First-principles data

rev-vdW-DF2 with spin-orbit coupling run on a parallel bilayer of MoSe2 in AbA BcB stacking, at -4% biaxial strain, sites lettered from the bottom, anions in capitals (remark: not checked against measurements) finished: splitting of the top two valence bands at K = 42 meV, mean electrostatic potential at the upper layer's atoms minus the lower's = -35.0 mV